Relaxed structures from a DFT study of SiH3SiHSiH3 adsorbed on Si-terminated NiSi2(111) precovered with 7.8 CO per nm²

They can include metastable forms and reference structures, such as a clean host or a free molecule. Learned potentials proposed many of the starting structures, and made any amorphous part.

A slab (C9H7Ni36O9Si75), relaxed in rev-vdW-DF2 with the first 54 atoms held:
136
Lattice="11.5344 0 0 -5.7672 9.9891 0 0 0 30" pbc="T T F"
Si 0 2.22 6
Si 3.845 2.22 6
Si 7.69 2.22 6
Si -1.922 5.55 6
Si 1.922 5.55 6
Si 5.767 5.55 6
Si -3.845 8.879 6
Si 0 8.879 6
Si 3.845 8.879 6
Ni 1.922 1.11 6.785
Ni 5.767 1.11 6.785
Ni 9.612 1.11 6.785
Ni 0 4.44 6.785
Ni 3.845 4.44 6.785
Ni 7.69 4.44 6.785
Ni -1.922 7.769 6.785
Ni 1.922 7.769 6.785
Ni 5.767 7.769 6.785
Si 0 0 7.57
Si 3.845 0 7.57
Si 7.69 0 7.57
Si -1.922 3.33 7.57
Si 1.922 3.33 7.57
Si 5.767 3.33 7.57
Si -3.845 6.659 7.57
Si 0 6.659 7.57
Si 3.845 6.659 7.57
Si 1.922 1.11 9.139
Si 5.767 1.11 9.139
Si 9.612 1.11 9.139
Si 0 4.44 9.139
Si 3.845 4.44 9.139
Si 7.69 4.44 9.139
Si -1.922 7.769 9.139
Si 1.922 7.769 9.139
Si 5.767 7.769 9.139
Ni 0 0 9.924
Ni 3.845 0 9.924
Ni 7.69 0 9.924
Ni -1.922 3.33 9.924
Ni 1.922 3.33 9.924
Ni 5.767 3.33 9.924
Ni -3.845 6.659 9.924
Ni 0 6.659 9.924
Ni 3.845 6.659 9.924
Si 0 2.22 10.709
Si 3.845 2.22 10.709
Si 7.69 2.22 10.709
Si -1.922 5.55 10.709
Si 1.922 5.55 10.709
Si 5.767 5.55 10.709
Si -3.845 8.879 10.709
Si 0 8.879 10.709
Si 3.845 8.879 10.709
Si 0.027 0.001 12.287
Si -1.881 3.325 12.276
Si 1.969 3.32 12.267
Si 5.804 3.315 12.281
Si -3.823 6.639 12.287
Si 0.041 6.632 12.284
Si 3.861 6.658 12.289
Si -1.894 9.955 12.28
Si 1.94 9.97 12.287
Ni 3.886 2.197 13.027
Ni -1.885 5.54 13.043
Ni -3.82 8.857 13.045
Ni 0.054 2.241 13.051
Ni 7.736 2.199 13.059
Ni 1.966 5.514 13.101
Ni 5.77 5.536 13.08
Ni 0.02 8.848 13.073
Ni 3.86 8.889 13.054
Si 1.958 1.089 13.814
Si 5.817 1.079 13.823
Si 9.681 1.127 13.829
Si 7.725 4.431 13.8
Si 1.941 7.75 13.847
Si 5.791 7.774 13.841
Si 0.033 4.44 13.931
Si 3.877 4.398 13.904
Si -1.903 7.752 13.902
Si 3.914 2.153 15.34
Si 7.764 2.159 15.435
Si 0.142 2.258 15.44
Si -1.874 5.527 15.428
Si 5.76 5.559 15.437
Si -3.795 8.872 15.426
Si 3.842 8.94 15.414
Si 2.038 5.485 15.481
Si 0.001 8.876 15.487
Ni 2.005 1.08 16.11
Ni 5.854 1.073 16.136
Ni 9.728 1.149 16.122
Ni 7.72 4.417 16.077
Ni 1.964 7.743 16.132
Ni 5.775 7.785 16.143
Ni 3.938 4.334 16.337
Ni 0.037 4.482 16.345
Ni -1.96 7.706 16.265
Si 5.897 3.25 16.843
Si 7.665 6.59 16.841
Si -1.895 3.31 16.852
Si 0.062 6.715 16.891
Si 3.877 6.786 16.93
Si -5.698 9.985 16.886
Si 2.022 9.97 16.985
Si 2.36 2.991 17.295
Si 4.037 0.587 17.394
C -2.31 8.801 17.851
C 0.867 3.965 18.066
C 3.911 5.294 18.113
C 9.337 3.718 18.62
C 0.278 0.277 18.697
C 3.249 1.949 18.685
C 6.193 3.285 18.655
C 7.441 6.654 18.728
C -0.287 6.826 18.695
O -2.955 8.566 18.862
O 0.645 4.132 19.226
Si 8.069 0.062 19.344
O 3.921 5.003 19.263
H 4.693 7.842 19.509
H 8.85 1.307 19.645
O -2.296 4.074 19.715
O 0.376 0.53 19.819
O 6.34 3.382 19.796
O 7.065 6.353 19.776
O -0.613 6.802 19.802
O 3.08 1.835 19.865
H -0.862 9.978 19.86
H 2.482 7.047 20.159
Si 3.43 8.196 20.224
Si 6.133 0.062 20.701
H 6.087 1.28 21.556
H 0.412 8.833 21.564
H 3.744 8.497 21.655

A slab (C9H7Ni36O9Si75), relaxed in rev-vdW-DF2 with the first 54 atoms held:
136
Lattice="11.5344 0 0 -5.7672 9.9891 0 0 0 30" pbc="T T F"
Si 0 2.22 6
Si 3.845 2.22 6
Si 7.69 2.22 6
Si -1.922 5.55 6
Si 1.922 5.55 6
Si 5.767 5.55 6
Si -3.845 8.879 6
Si 0 8.879 6
Si 3.845 8.879 6
Ni 1.922 1.11 6.785
Ni 5.767 1.11 6.785
Ni 9.612 1.11 6.785
Ni 0 4.44 6.785
Ni 3.845 4.44 6.785
Ni 7.69 4.44 6.785
Ni -1.922 7.769 6.785
Ni 1.922 7.769 6.785
Ni 5.767 7.769 6.785
Si 0 0 7.57
Si 3.845 0 7.57
Si 7.69 0 7.57
Si -1.922 3.33 7.57
Si 1.922 3.33 7.57
Si 5.767 3.33 7.57
Si -3.845 6.659 7.57
Si 0 6.659 7.57
Si 3.845 6.659 7.57
Si 1.922 1.11 9.139
Si 5.767 1.11 9.139
Si 9.612 1.11 9.139
Si 0 4.44 9.139
Si 3.845 4.44 9.139
Si 7.69 4.44 9.139
Si -1.922 7.769 9.139
Si 1.922 7.769 9.139
Si 5.767 7.769 9.139
Ni 0 0 9.924
Ni 3.845 0 9.924
Ni 7.69 0 9.924
Ni -1.922 3.33 9.924
Ni 1.922 3.33 9.924
Ni 5.767 3.33 9.924
Ni -3.845 6.659 9.924
Ni 0 6.659 9.924
Ni 3.845 6.659 9.924
Si 0 2.22 10.709
Si 3.845 2.22 10.709
Si 7.69 2.22 10.709
Si -1.922 5.55 10.709
Si 1.922 5.55 10.709
Si 5.767 5.55 10.709
Si -3.845 8.879 10.709
Si 0 8.879 10.709
Si 3.845 8.879 10.709
Si -1.892 3.316 12.271
Si 1.951 3.32 12.277
Si 5.81 3.327 12.284
Si 3.883 6.64 12.288
Si -3.806 6.651 12.275
Si 0.033 6.65 12.258
Si -5.737 9.967 12.295
Si -1.906 9.977 12.282
Si 1.949 9.961 12.291
Ni 3.878 2.229 13.036
Ni -1.875 5.545 13.015
Ni 0.034 2.22 13.058
Ni 7.723 2.198 13.056
Ni 1.943 5.53 13.057
Ni 5.822 5.55 13.081
Ni -3.814 8.85 13.083
Ni 3.879 8.847 13.065
Ni 0 8.855 13.059
Si 1.96 1.092 13.82
Si 5.803 1.085 13.816
Si 9.656 1.093 13.821
Si 7.75 4.418 13.836
Si 3.889 4.462 13.847
Si 1.926 7.755 13.822
Si 0.038 4.427 13.922
Si -1.893 7.75 13.943
Si 5.813 7.757 13.948
Si 3.936 2.241 15.346
Si -1.846 5.527 15.347
Si 7.73 2.154 15.446
Si 1.976 5.474 15.442
Si 3.855 8.833 15.443
Si 0.095 2.241 15.451
Si 5.914 5.515 15.482
Si -3.755 8.829 15.493
Si 0.001 8.895 15.456
Ni 2.005 1.115 16.095
Ni 5.802 1.11 16.12
Ni 9.691 1.063 16.096
Ni 7.811 4.371 16.128
Ni 1.927 7.74 16.087
Ni 3.939 4.435 16.151
Ni -1.905 7.679 16.338
Ni 5.801 7.752 16.322
Ni 0.022 4.434 16.355
Si 0.08 0.021 16.82
Si 3.846 6.624 16.84
Si 9.646 3.259 16.9
Si 0.064 6.661 16.915
Si 1.961 9.974 16.931
Si 5.857 3.315 17.01
Si 3.97 0.535 17.278
Si 2.474 3.108 17.278
Si -3.372 6.243 17.32
C 0.893 3.951 18.05
C -2.079 8.751 17.996
C 6.591 7.165 18.051
C 3.435 7.193 18.544
C 3.167 1.797 18.585
C 0.111 0.2 18.651
C 9.673 2.747 18.674
C 0.318 6.95 18.719
C -2.396 5.748 18.933
O -2.381 8.497 19.128
O 0.636 4.056 19.211
O 6.241 7.234 19.19
Si 6.046 3.245 19.386
O 3.271 7.607 19.611
O 2.835 1.59 19.724
H 7.287 4.024 19.686
O 0.117 0.292 19.798
H 7.726 0.517 19.807
O 9.685 2.488 19.799
H 3.178 4.625 19.791
O 0.459 7.174 19.841
H 5.335 0.154 19.927
O -2.262 5.598 20.066
Si 6.431 1.099 20.283
Si 4.353 4.298 20.652
H 4.907 5.566 21.209
H 6.485 1.253 21.77
H 3.923 3.396 21.758

A slab (C9H7Ni36O9Si75), relaxed in rev-vdW-DF2 with the first 54 atoms held:
136
Lattice="11.5344 0 0 -5.7672 9.9891 0 0 0 30" pbc="T T F"
Si 0 2.22 6
Si 3.845 2.22 6
Si 7.69 2.22 6
Si -1.922 5.55 6
Si 1.922 5.55 6
Si 5.767 5.55 6
Si -3.845 8.879 6
Si 0 8.879 6
Si 3.845 8.879 6
Ni 1.922 1.11 6.785
Ni 5.767 1.11 6.785
Ni 9.612 1.11 6.785
Ni 0 4.44 6.785
Ni 3.845 4.44 6.785
Ni 7.69 4.44 6.785
Ni -1.922 7.769 6.785
Ni 1.922 7.769 6.785
Ni 5.767 7.769 6.785
Si 0 0 7.57
Si 3.845 0 7.57
Si 7.69 0 7.57
Si -1.922 3.33 7.57
Si 1.922 3.33 7.57
Si 5.767 3.33 7.57
Si -3.845 6.659 7.57
Si 0 6.659 7.57
Si 3.845 6.659 7.57
Si 1.922 1.11 9.139
Si 5.767 1.11 9.139
Si 9.612 1.11 9.139
Si 0 4.44 9.139
Si 3.845 4.44 9.139
Si 7.69 4.44 9.139
Si -1.922 7.769 9.139
Si 1.922 7.769 9.139
Si 5.767 7.769 9.139
Ni 0 0 9.924
Ni 3.845 0 9.924
Ni 7.69 0 9.924
Ni -1.922 3.33 9.924
Ni 1.922 3.33 9.924
Ni 5.767 3.33 9.924
Ni -3.845 6.659 9.924
Ni 0 6.659 9.924
Ni 3.845 6.659 9.924
Si 0 2.22 10.709
Si 3.845 2.22 10.709
Si 7.69 2.22 10.709
Si -1.922 5.55 10.709
Si 1.922 5.55 10.709
Si 5.767 5.55 10.709
Si -3.845 8.879 10.709
Si 0 8.879 10.709
Si 3.845 8.879 10.709
Si -1.879 3.303 12.272
Si 1.957 3.333 12.281
Si 5.823 3.338 12.294
Si 0.029 6.643 12.255
Si -3.806 6.653 12.269
Si 3.874 6.676 12.291
Si -5.741 9.976 12.297
Si -1.914 9.984 12.284
Si 1.94 9.964 12.286
Ni 3.896 2.239 13.031
Ni -1.879 5.528 13.016
Ni 1.945 5.557 13.049
Ni -0.009 8.85 13.027
Ni 0.046 2.218 13.062
Ni 7.743 2.187 13.077
Ni 5.804 5.585 13.073
Ni -3.82 8.848 13.105
Ni 3.861 8.89 13.106
Si 1.98 1.105 13.822
Si 5.803 1.079 13.809
Si 7.732 4.431 13.792
Si 3.876 4.468 13.834
Si 1.916 7.763 13.836
Si 9.683 1.125 13.92
Si 0.048 4.434 13.875
Si -1.899 7.72 13.906
Si 5.787 7.787 13.938
Si 0.136 2.232 15.448
Si 3.948 2.255 15.351
Si -1.833 5.471 15.364
Si 1.991 5.494 15.434
Si 5.884 5.537 15.432
Si -0.072 8.865 15.395
Si 7.717 2.148 15.453
Si -3.735 8.833 15.49
Si 3.832 8.899 15.472
Ni 2.068 1.093 16.107
Ni 5.8 1.089 16.12
Ni 7.752 4.364 16.074
Ni 3.964 4.469 16.148
Ni 1.91 7.772 16.116
Ni 0.066 4.413 16.244
Ni 9.723 1.151 16.327
Ni -1.897 7.626 16.321
Ni 5.772 7.807 16.34
Si 0.153 0.058 16.881
Si -1.898 3.386 16.883
Si 7.786 6.472 16.899
Si 0.081 6.617 16.912
Si 3.839 6.639 16.851
Si 1.82 9.908 16.942
Si 5.854 3.297 17.038
Si 3.99 0.452 17.302
Si 2.658 3.11 17.371
C 0.867 3.588 17.825
C -1.966 8.637 18.035
C 8.888 0.772 18.067
C 6.542 7.2 18.129
C 3.356 7.215 18.531
C 3.274 1.704 18.617
C 0.308 0.186 18.723
C 0.274 6.612 18.747
C -1.716 3.811 18.762
O 0.341 3.211 18.864
O 9.051 1.077 19.208
O -2.186 8.348 19.169
O 6.246 7.246 19.275
Si 5.972 3.249 19.441
H 6.475 0.035 19.479
O 3.18 7.637 19.595
O -1.943 4.422 19.711
H 2.999 4.492 19.69
O 2.885 1.539 19.751
H 7.174 4.08 19.762
O 0.364 0.209 19.866
O 0.374 6.665 19.894
Si 6.23 1.128 20.48
Si 4.199 4.323 20.577
H 4.642 5.677 21.015
H 4.972 0.802 21.208
H 7.363 1.197 21.446
H 3.808 3.511 21.765

A slab (C9H7Ni36O9Si75), relaxed in rev-vdW-DF2 with the first 54 atoms held:
136
Lattice="11.5344 0 0 -5.7672 9.9891 0 0 0 30" pbc="T T F"
Si 0 2.22 6
Si 3.845 2.22 6
Si 7.69 2.22 6
Si -1.922 5.55 6
Si 1.922 5.55 6
Si 5.767 5.55 6
Si -3.845 8.879 6
Si 0 8.879 6
Si 3.845 8.879 6
Ni 1.922 1.11 6.785
Ni 5.767 1.11 6.785
Ni 9.612 1.11 6.785
Ni 0 4.44 6.785
Ni 3.845 4.44 6.785
Ni 7.69 4.44 6.785
Ni -1.922 7.769 6.785
Ni 1.922 7.769 6.785
Ni 5.767 7.769 6.785
Si 0 0 7.57
Si 3.845 0 7.57
Si 7.69 0 7.57
Si -1.922 3.33 7.57
Si 1.922 3.33 7.57
Si 5.767 3.33 7.57
Si -3.845 6.659 7.57
Si 0 6.659 7.57
Si 3.845 6.659 7.57
Si 1.922 1.11 9.139
Si 5.767 1.11 9.139
Si 9.612 1.11 9.139
Si 0 4.44 9.139
Si 3.845 4.44 9.139
Si 7.69 4.44 9.139
Si -1.922 7.769 9.139
Si 1.922 7.769 9.139
Si 5.767 7.769 9.139
Ni 0 0 9.924
Ni 3.845 0 9.924
Ni 7.69 0 9.924
Ni -1.922 3.33 9.924
Ni 1.922 3.33 9.924
Ni 5.767 3.33 9.924
Ni -3.845 6.659 9.924
Ni 0 6.659 9.924
Ni 3.845 6.659 9.924
Si 0 2.22 10.709
Si 3.845 2.22 10.709
Si 7.69 2.22 10.709
Si -1.922 5.55 10.709
Si 1.922 5.55 10.709
Si 5.767 5.55 10.709
Si -3.845 8.879 10.709
Si 0 8.879 10.709
Si 3.845 8.879 10.709
Si -1.892 3.308 12.271
Si 1.951 3.331 12.279
Si 5.827 3.323 12.285
Si -3.774 6.634 12.281
Si 0.048 6.643 12.268
Si 3.905 6.649 12.293
Si -5.753 9.964 12.283
Si -1.912 9.98 12.273
Si 1.941 9.957 12.277
Ni 3.886 2.24 13.03
Ni -3.831 8.845 13.029
Ni -0.009 8.86 13.022
Ni 0.023 2.214 13.053
Ni 7.735 2.178 13.075
Ni -1.831 5.52 13.079
Ni 1.972 5.55 13.06
Ni 5.851 5.547 13.052
Ni 3.859 8.863 13.074
Si 1.967 1.072 13.747
Si 5.79 1.078 13.81
Si 7.764 4.42 13.833
Si 3.923 4.474 13.827
Si 1.904 7.769 13.827
Si 9.661 1.083 13.885
Si 0.096 4.416 13.894
Si -1.916 7.745 13.875
Si 5.808 7.748 13.911
Si 3.876 2.254 15.34
Si 7.683 2.116 15.441
Si 0.051 2.207 15.415
Si -1.732 5.482 15.424
Si -3.771 8.773 15.443
Si 3.834 8.801 15.444
Si -0.09 8.855 15.406
Si 2.004 5.508 15.46
Si 5.973 5.49 15.476
Ni 1.952 1.054 15.979
Ni 5.745 1.1 16.107
Ni 7.88 4.344 16.125
Ni 3.988 4.44 16.104
Ni 1.882 7.746 16.109
Ni -1.914 7.682 16.226
Ni 5.77 7.707 16.247
Ni 9.688 1.01 16.274
Ni 0.194 4.359 16.336
Si 3.836 6.611 16.842
Si -5.641 9.932 16.804
Si 9.664 3.225 16.859
Si 1.761 9.884 16.92
Si 2.183 3.236 16.96
Si 5.865 3.312 17.014
Si 0.046 6.639 16.986
Si 3.846 0.722 17.324
Si -3.168 6.169 17.426
C 6.65 6.963 17.9
C -2.106 8.835 17.86
C 8.897 0.653 18.05
C -0.51 3.665 18.109
C 2.896 2.088 18.463
C 3.364 7.219 18.53
C -5.416 9.983 18.643
C -0.469 6.458 18.888
C -2.048 5.977 19.048
O 6.165 6.875 18.994
O -2.344 8.514 18.996
O 9.123 0.862 19.195
O -0.109 3.484 19.207
H 0.811 9.815 19.337
Si 6.185 3.091 19.38
O 2.561 2.006 19.611
H 7.584 3.574 19.617
O 3.144 7.606 19.591
H 3.52 4.782 19.803
O 0.229 6.598 19.848
O -5.26 9.967 19.777
O -2.416 5.572 20.114
Si 6.002 0.89 20.227
H 4.563 0.566 20.437
Si 4.654 4.348 20.674
H 5.319 5.535 21.277
H 6.717 0.884 21.538
H 4.12 3.456 21.743

A slab (C9Ni36O9Si72), relaxed in rev-vdW-DF2 with the first 54 atoms held:
126
Lattice="11.5344 0 0 -5.7672 9.9891 0 0 0 30" pbc="T T F"
Si 0 2.22 6
Si 3.845 2.22 6
Si 7.69 2.22 6
Si -1.922 5.55 6
Si 1.922 5.55 6
Si 5.767 5.55 6
Si -3.845 8.879 6
Si 0 8.879 6
Si 3.845 8.879 6
Ni 1.922 1.11 6.785
Ni 5.767 1.11 6.785
Ni 9.612 1.11 6.785
Ni 0 4.44 6.785
Ni 3.845 4.44 6.785
Ni 7.69 4.44 6.785
Ni -1.922 7.769 6.785
Ni 1.922 7.769 6.785
Ni 5.767 7.769 6.785
Si 0 0 7.57
Si 3.845 0 7.57
Si 7.69 0 7.57
Si -1.922 3.33 7.57
Si 1.922 3.33 7.57
Si 5.767 3.33 7.57
Si -3.845 6.659 7.57
Si 0 6.659 7.57
Si 3.845 6.659 7.57
Si 1.922 1.11 9.139
Si 5.767 1.11 9.139
Si 9.612 1.11 9.139
Si 0 4.44 9.139
Si 3.845 4.44 9.139
Si 7.69 4.44 9.139
Si -1.922 7.769 9.139
Si 1.922 7.769 9.139
Si 5.767 7.769 9.139
Ni 0 0 9.924
Ni 3.845 0 9.924
Ni 7.69 0 9.924
Ni -1.922 3.33 9.924
Ni 1.922 3.33 9.924
Ni 5.767 3.33 9.924
Ni -3.845 6.659 9.924
Ni 0 6.659 9.924
Ni 3.845 6.659 9.924
Si 0 2.22 10.709
Si 3.845 2.22 10.709
Si 7.69 2.22 10.709
Si -1.922 5.55 10.709
Si 1.922 5.55 10.709
Si 5.767 5.55 10.709
Si -3.845 8.879 10.709
Si 0 8.879 10.709
Si 3.845 8.879 10.709
Si -1.889 3.319 12.272
Si 1.954 3.314 12.273
Si 5.807 3.331 12.28
Si 0.029 6.646 12.263
Si 3.871 6.647 12.283
Si -3.81 6.652 12.273
Si -5.735 9.968 12.293
Si -1.902 9.97 12.281
Si 1.949 9.964 12.288
Ni 3.883 2.218 13.031
Ni -1.883 5.545 13.032
Ni 0.037 2.218 13.053
Ni 7.723 2.203 13.051
Ni 1.937 5.522 13.06
Ni 5.804 5.562 13.078
Ni -3.815 8.848 13.091
Ni 0.008 8.85 13.067
Ni 3.878 8.856 13.066
Si 1.962 1.092 13.824
Si 5.811 1.081 13.822
Si 9.654 1.103 13.825
Si 3.883 4.449 13.827
Si 7.734 4.425 13.832
Si 1.934 7.744 13.825
Si 0.032 4.422 13.918
Si -1.887 7.751 13.952
Si 5.806 7.765 13.96
Si 3.956 2.235 15.333
Si 0.102 2.227 15.438
Si 7.721 2.172 15.436
Si -1.843 5.531 15.38
Si 1.97 5.457 15.446
Si 3.84 8.874 15.442
Si 5.885 5.531 15.46
Si -3.751 8.832 15.493
Si 0.021 8.899 15.467
Ni 2.009 1.102 16.098
Ni 5.817 1.106 16.137
Ni 9.679 1.093 16.102
Ni 3.933 4.426 16.132
Ni 7.784 4.405 16.128
Ni 1.941 7.726 16.094
Ni 0.017 4.407 16.341
Ni 5.774 7.787 16.343
Ni -1.883 7.692 16.358
Si 0.065 0.047 16.831
Si 3.843 6.625 16.816
Si 9.626 3.278 16.889
Si 0.082 6.644 16.909
Si 5.856 3.325 16.991
Si 1.97 9.957 16.973
Si -3.471 6.337 17.249
Si 3.951 0.509 17.262
Si 2.492 3.082 17.274
C 0.866 3.846 18.031
C 6.553 7.284 18.078
C -1.961 8.731 18.056
C 3.302 1.836 18.623
C 3.52 6.591 18.629
C 0.122 0.346 18.652
C 9.434 2.851 18.689
C 0.304 6.776 18.738
C -2.713 5.711 18.979
O 0.526 3.823 19.178
O 6.285 7.425 19.231
O -2.13 8.468 19.209
O 0.162 0.553 19.783
O 3.072 1.7 19.786
O 9.21 2.539 19.774
O 3.366 6.597 19.771
O 0.425 6.849 19.88
O -2.965 5.57 20.094
